Simulation summary

InGaZnO₄ (P2/m, no. 10), S replacing O, Ga and Zn ordered in rows, charge +1, spin 1/2, on the O site with 2 Ga and 2 Zn at a mean 2.03 Å, about Cs symmetry, nucleus: Zn with 4 O at 1.91 to 2.02 Å and 1 S at 2.46 Å, 2.46 Å from the atom with the most spin; r²SCAN on HSE06 geometries (remark: this charge is never the stable one; the isotropic part lacks core polarization); isotropic part of the zinc-67 hyperfine coupling -30.1 MHz; ⁶⁷Zn anisotropic hyperfine constant b (A∥ = a + 2b) 6.75 MHz
wurtzite ZnO (P63mc), As on O's site, charge 0, spin 1/2, about Cs symmetry, nucleus: Zn with 3 O at 1.95 to 1.97 Å and 1 As at 2.33 Å, 2.33 Å from the atom with the most spin, mean of 2 alike; PBEsol on HSE06 geometries (remark: the isotropic part lacks core polarization); isotropic part of the zinc-67 hyperfine coupling 9.57 MHz; ⁶⁷Zn anisotropic hyperfine constant b (A∥ = a + 2b) 4.55 MHz